With one-shot HSE06 on r2SCAN+rVV10 orbitals and geometries, we obtain for an unsupported (111) nanosheet comprising 5 cationic layers of orthorhombic Pbcn-ZrO2 (Miller indices referred to a 5.0 × 5.6 × 5.2 Å cell, clean surface) (remark: not checked against measurements; the Pbcn crystal isn't quite a minimum; it may have no barrier to the lower form; only metastable; the k-mesh can miss a band edge) an electron affinity (EA) based on the bulk conduction band edge, averaged over the top and bottom surfaces of 1.94 eV. With r2SCAN+rVV10, we obtain for a free-standing (111) film of 5 cation layers cut from polar orthorhombic (Pca21) Hf0.5Zr0.5O2 (polar axis c, Hf and Zr in alternate planes, with 3 NH3 taken up on each face per 45 Å² cell) (remark: not checked against measurements; the lowest empty level may be a vacuum state; sensitive to the arrangement of H; the k-mesh can miss a band edge) an electron affinity of the positive polar surface of 0.58 eV, an electron affinity (negative polarization face) of 1.92 eV and a theoretical energy band gap (counting any surface states) of 2.48 eV.